Task: estimate the r2SCAN with HSE06 band edges result for MnSi/β-Ga2O3 (100) (remark: this method failed its lab check).
Answer: electron barrier 0.35 eV and hole barrier 3.84 eV

Task: estimate the r2SCAN result for WRh3 on O-terminated diamond(001).
Answer: interface energy -0.24 J/m²

Q: What does r2SCAN+rVV10 give for GdScO3 (110) (Pnma) on top of WSe2 (0001) (P6_3/mmc)?
A: The work of separation is 0.40 J/m², the shortest distance across is 3.09 Å and the interface dipole is -0.21 eV.

Task: estimate the r2SCAN+rVV10 result for Pt2Si3 (10-10) (P6_3/mmc) on top of PbTiO3 (100) (Pm-3m) (remark: this method failed a lab check: work of separation).
Answer: work of separation 1.37 J/m²

Q: What does r2SCAN give for Y5Sn3/AlN (0001)?
A: The interface energy is 1.33 J/m².

Task: estimate the HSE06 with spin–orbit coupling result for the In0.5625Al0.4375As0.875Sb0.125/GaAs1−xSbx (x = 0.6875) interface, pseudomorphic on In0.75Ga0.25As(110).
Answer: electron barrier from the first layer into the second 0.165 eV, hole barrier from the first layer into the second -0.579 eV, calculated first layer's gap 0.987 eV and calculated second layer's gap 0.573 eV

Task: estimate the a dielectric-dependent hybrid with spin–orbit coupling result for the LaxY1−xScO3 (x = 0.5)/SrZrO3 interface, pseudomorphic on SrZrO3(001).
Answer: hole barrier from the first layer into the second 0.596 eV, calculated first layer's gap 6.036 eV and calculated second layer's gap 5.925 eV

Q: What does r2SCAN+rVV10 give for Bi3Se4 (0001) (R-3m) on top of SnSe2 (0001) (P-3m1)?
A: The shortest distance across is 3.48 Å and the interface dipole is -0.45 eV.